Simulation summary

According to PBE0-D3(BJ)//ωB97X-D3(BJ), the gas-phase dissociative electron attachment e⁻ + InMeCl → InCl + CH3⁻ (remark: not checked against measurements) has a 0 K thermochemical limit for the reaction of 0.69 eV.